marcasite-type RuP2 (Pnnm), +3% uniaxial strain along [100] by PBEsol (remark: doubtful: the gap is so narrow that the bands may be inverted) → direction-averaged hole mass m<sub>h</sub> (harmonic mean) 0.243 m0
iron cobalt aluminum arsenide (FeCoAl<sub>2</sub>As<sub>2</sub>) (R-3m, rhombohedral) by MACE-MPA-0 (machine-learned potential) → mean atomic volume 15 Å^3/atom